compound	space group	system	method	remark	surface energy [J/m²]
As1 Ti1 V1(100) surface	P4/nmm	thickness t = 5.3 Å	r²SCAN+D3(BJ)+SOC	-	2.6
ordered Mg₀.₅Cd₀.₂₅Zn₀.₂₅O(11-20) surface	P3m1	thickness t = 8.3 Å	DFT-PBEsol	-	1.1
W1 Zn3 Zr4(110) surface	P4/mmm	thickness t = 7.1 Å	DFT-PBEsol	-	1.9
FeNiSe4	P21/c	(001) surface, 11.5 Å film	DFT (LDA)	doubtful: it includes the strain energy of another functional's geometry	0.8